Computed values

Formula, Space group, System, Theory, Result
BaSrNb4O12, P2/m, "under biaxial strain of +2.4% in the (100) plane, other dimensions fixed", r2SCAN, "energy relative to the unstrained cell 13.37 meV/atom; mean in-plane stress, positive in tension 6.642 GPa"
Sn4Se3SC4N4F4, Pm, "under biaxial strain of +1.5% in the (001) plane, other dimensions fixed", rev-vdW-DF2, "energy relative to the unstrained cell 1.074 meV/atom; mean in-plane stress, positive in tension 0.678 GPa"
In2Ga2P3As, Pm, +1.5% biaxial strain in the (001) plane, optB88-vdW, "energy relative to the unstrained cell 4.331 meV/atom; mean in-plane stress, positive in tension 1.779 GPa"
Sr2GaP2O8F2, P21/c, -0.75% biaxial strain in the (001) plane, r2SCAN+D3(BJ)-ATM, "energy relative to the unstrained cell 0.724 meV/atom; mean in-plane stress, positive in tension -1.225 GPa"
Sr2Fe4GeP3, Amm2, [100]–[010] shear strain: +2.25%, PET-OMat-S (machine-learned potential), energy relative to the unstrained cell 1.953 meV/atom; shear stress 1.667 GPa
Al4Zr2C5, R-3m, +1.5% biaxial strain in the (10-10) plane, MACE-MPA-0 (machine-learned potential), "energy relative to the unstrained cell 6.087 meV/atom; mean in-plane stress, positive in tension 5.251 GPa"
rock-salt CdS, Fm-3m, +2.4% biaxial strain in the (111) plane, r2SCAN, "energy relative to the unstrained cell 9.060 meV/atom; mean in-plane stress, positive in tension 3.113 GPa"
RuBi2O6, C2/m, +1.6% (100) biaxial strain, SevenNet-0 (machine-learned potential), "energy relative to the unstrained cell 3.767 meV/atom; mean in-plane stress, positive in tension 2.650 GPa"
In3AlP2Sb2, Amm2, "+2% uniaxial strain along [100], other dimensions held", r2SCAN, "energy relative to the unstrained cell 3.577 meV/atom; uniaxial stress, positive in tension 1.982 GPa"
PdPt2NiGe2, P3m1, [1-100] axis strained uniaxially by +3%, MACE-MPA-0 (machine-learned potential), "energy relative to the unstrained cell 3.844 meV/atom; uniaxial stress, positive in tension 2.592 GPa"
ordered WS1.5Se0.5, R3m, -2.4% (0001) biaxial strain, rVV10, "energy relative to the unstrained cell 18.49 meV/atom; mean in-plane stress, positive in tension -6.649 GPa"
CaCu5-type LaNi5, -, [0001]–[11-20] shear strain: +3.38%, PET-OMat-S (machine-learned potential), energy relative to the unstrained cell 3.309 meV/atom; shear stress 2.197 GPa